Simulation summary

Q: What does r2SCAN on r2SCAN+rVV10 geometries give for intact adsorbed acetic acid on α-cristobalite SiO2(101) with 4.9 single silanols per nm² (coverage 0.61 per nm²)?
A: The shift of the vacuum level by the adsorbate (relative to the adsorbate-free surface) is -0.31 eV.